Computed values

AlThGeSi (space group P-3m1) (species: H2 O2) was studied in r2SCAN meta-GGA, where its −ΔE_rxn for H2 uptake equals 0.31 eV per molecule, its H2 uptake by weight in the first reaction step equals 1.05 %, its −ΔE_rxn for O2 uptake equals 10.86 eV per molecule and its O2 uptake by weight in the first reaction step equals 6.7 %.
Within r2SCAN meta-GGA, PbPd2Y2Dy3 (space group I-42m) (species: H2) is found to have a −ΔE_rxn for H2 uptake of 2.38 eV per molecule and a H2 uptake by weight in the first reaction step of 0.06 %.